First-principles data

Mn2TiGa (P4/mmm) by r2SCAN meta-GGA => wavelength of the dip in R(λ) 400 nm, reflectivity at the dip 43 %
Ta2V3Mn (P63/mmc) by r2SCAN meta-GGA => 400–700 nm absorption cross section per volume of a sphere in water in the small-particle limit 9.0 μm²/μm³, 700–1350 nm absorption cross section per volume of a sphere in water in the small-particle limit 2.8 μm²/μm³
tetragonal La2Cu3SnGe4 (P-4m2) by r2SCAN meta-GGA => lightness in the CIE L*a*b* color space 80, a* 1, CIELAB yellow-blue coordinate b* 2, CIELAB chroma 2
YZnF5 (C2/c) by r2SCAN meta-GGA => valence-band separation Ev1 − Ev2 0.49 eV
monoclinic C4H7I2NS2 (Cc) by r2SCAN+rVV10 => modulus of rigidity (G) 4.9 GPa, Young's modulus 13.0 GPa, Poisson's ratio 0.32, density ρ 2.73 g/cm^3, K 11.6 GPa, universal anisotropy 2.1
orthorhombic NbNiAl (Imma) by r2SCAN meta-GGA => stiffness coefficient c11 392 GPa, stiffness coefficient c12 84.8 GPa, stiffness coefficient c13 102 GPa, stiffness coefficient c22 351 GPa, stiffness coefficient c23 110 GPa, stiffness coefficient c33 358 GPa
tetragonal Ca5Sb3F (I4/mcm) by r2SCAN+rVV10 => E_form -1.76 eV/atom
hexagonal NdPdSb (P63/mmc) by r2SCAN meta-GGA => total DOS at the Fermi energy calculated with SOC 0.33 per eV per atom
Ca2Pt7AlP3 (I-4m2) by r2SCAN meta-GGA => total DOS at the Fermi energy calculated with SOC 0.29 per eV per atom, binding energy per atom relative to free atoms (SOC included) 5.13 eV/atom
monoclinic Cs4H2IBr (P2/m) by r2SCAN+rVV10 => energy above hull (E_hull) 53 meV atom⁻¹, cohesive energy of the solid 2.40 eV/atom, density ρ 3.75 g/cm^3, formation energy with SOC -1.060 eV/atom
tetragonal La2Cu3GaAl4 (P-4m2) by r2SCAN meta-GGA => lightness in the CIE L*a*b* color space 78, a* 2, CIELAB yellow-blue coordinate b* -2, CIELAB chroma 3
tetragonal SrIr2Si2 (P4/nmm) by r2SCAN meta-GGA => volume 17.6 Å^3/atom
triclinic CaFe2NpO6 (P1) by r2SCAN+U => distance between the nearest iron and oxygen atoms 1.99 Å, distance between the nearest neptunium and oxygen atoms 2.02 Å, distance between the nearest calcium and oxygen atoms 2.26 Å
LaY2Pd2 (P4/mbm) by r2SCAN meta-GGA => partial DOS of La 5d states at EF per eV and La atom 1.79, partial DOS of La 4f states at EF per eV and La atom 0.17, partial DOS of Y 4d states at EF per eV and Y atom 1.19, partial DOS of Pd 4d states at EF per eV and Pd atom 0.16
orthorhombic RbCu2Br3 (Cmcm) by r2SCAN+rVV10 => average atomic basin volume of rubidium from Bader analysis 28.2 Å3, average atomic basin volume of copper from Bader analysis 14.5 Å3, average atomic basin volume of bromine from Bader analysis 34.5 Å3
tetragonal Yb2Cu2In (P4/mbm) by r2SCAN meta-GGA => volume 20.9 Å^3/atom
monoclinic Mg3SnTe4 (P2/c) by r2SCAN+rVV10 => E_form -0.79 eV/atom
tetragonal SrMgZnGe2 (I-4m2) by r2SCAN meta-GGA => volume 21.7 Å^3/atom
tetragonal ScZrCu (I4mm) by r2SCAN meta-GGA => unscreened free-carrier plasma energy ħω_p 3.28 eV, minimum principal-axis bare plasma energy ħω_p,min 2.27 eV, lowest plasmon energy ħω_pl 14.35 eV, quasi-static Q_LSPR (−ε1/ε2) at 633 nm 0.04, total solar absorptance of an opaque surface 40 %, visible light transmittance of a 10 nm film 22 %
trigonal WCoP8 (P-31c) by r2SCAN meta-GGA => lightness in the CIE L*a*b* color space 75, a* 1, CIELAB yellow-blue coordinate b* 1, CIELAB chroma 1
Ba4P2O (I4/mmm) by r2SCAN+rVV10 => volume 31.3 Å^3/atom
BaPtPb3 (I4mm) by r2SCAN meta-GGA => number of electrons in occupied 5p states per Ba atom 5.9, occupied Ba 5p band centre relative to EF -14.32 eV, number of electrons in occupied 5d states per Pt atom 9.1, occupied Pt 5d band centre relative to EF -3.19 eV, number of electrons in occupied 6s states per Pb atom 1.7, occupied Pb 6s band centre relative to EF -8.65 eV
AgRhS2 (P3m1) by r2SCAN meta-GGA => valence-band separation Ev1 − Ev2 0.06 eV
triclinic CuSeO4·5H2O (P-1) by r2SCAN+rVV10 => energy above hull (E_hull) 0.0 meV atom⁻¹, cohesive energy of the solid 3.64 eV/atom, density ρ 2.70 g/cm^3 [measured: density = 2.559 g/cm³ (triclinic)]